orthorhombic CuTe, free-standing 2D crystal, number of layers: 2 by optB86b-vdW → DOS within ~0.2 eV of E_F 0.369 states/eV per atom
(010)-oriented Ga3AlN4 surface in Cm, no. 8, 7.9 Å thick film by GGA-PBE → ionization potential (IP) 5.7 eV
corundum-type Rh2O3, neutral Rh monovacancy, 40-site supercell by r²SCAN → mean radial displacement of the defect's first coordination shell (positive outward) 0.096 Å, largest displacement magnitude among host-lattice atoms 0.165 Å
wurtzite GaAs in P6_3mc, no. 186, neutral As monovacancy, 36-site supercell by LDA → mean radial displacement of the defect's first coordination shell (positive outward) -0.264 Å, largest displacement magnitude among host-lattice atoms 0.591 Å
BiSb3Te6 in Cm, no. 8, neutral Bi antisite on the Te site (site 2 of 6), 30-atom supercell, elemental reference states by MACE-MPA-0 (machine-learned potential) (remark: doubtful: it includes the strain energy of another functional's geometry) → formation energy 0.6 eV
TiSn3S8 in R-3m, neutral Sn vacancy, 24-atom cell, from the pure elements by GGA-PBE → formation energy 1.6 eV
BaCO3 in Pnma, (001) surface, 8.9 Å film by PBE+D3(BJ) → surface energy 0.7 J m⁻²
VW2N3 in P-6m2, no. 187, neutral W antisite on the vanadium site, 24-site supercell by GGA-PBE → DOS within ~0.4 eV of E_F 0.478 states/eV per atom
SiGe in Pmma, no. 51 by HSE06@PBE → calculated minimum direct energy gap 1.177 eV
HfCoSi in Imm2, no. 44, -0.75% biaxial strain in the (110) plane, indexed on the ordered cell by GGA-PBEsol → maximum local spin moment 0.410 μ_B
(110)-oriented Ni2Si surface in Fm-3m, no. 225, 16.9 Å thick film by GGA-PBE → mean nearest-neighbor separation 2.283 Å, slab thickness between the outermost nuclei 15.09 Å, shortest interatomic distance 2.254 Å
Sc3Al2InN6 in Cm, no. 8 by r²SCAN → direction-averaged hole mass m_h (harmonic mean) 0.614 m₀, energy relative to the composition-weighted average of ScInN2 and ScAlN2 in their C2/m forms 30.52 meV per atom
Sc2SnO5, (001) film, about 10 Å thick (on the ordered crystal's own axes) by GGA-PBE → EA 2.0 eV
TiNbRuAl2 in I4mm, (110) surface, 4.3 Å film by r²SCAN → mean nearest-neighbor separation 2.566 Å, slab thickness between the outermost nuclei 2.688 Å, shortest interatomic distance 2.447 Å
Ba3SrTaNbO9 in P3m1, no. 156 by MACE-MPA-0+D3(BJ) (machine-learned potential) → atomic volume 16 Å3/atom
(11-20)-oriented MnHgTe2 surface in R3m, no. 160, 6.8 Å thick film by GGA-PBEsol (remark: not the ground state) → magnetic moment per atom 1.2 μ_B/atom